Benchmark for CaBe2Ge2-type SrPt2As2

Band gap. Calculations give 0.00 eV with MS2, 0.00 eV with revPBE, 0.00 eV with PBEsol, 0.00 eV with r²SCAN, 0.00 eV with PBE, 0.00 eV with BLYP, 0.00 eV with SCAN, 0.00 eV with HSE06, 0.00 eV with LDA, 0.00 eV with optB88-vdW, 0.00 eV with WC, 0.00 eV with r²SCAN+rVV10 and 0.00 eV with RPBE+SOC. In the lab it is 0 eV (CaBe2Ge2 type, a metal, no gap).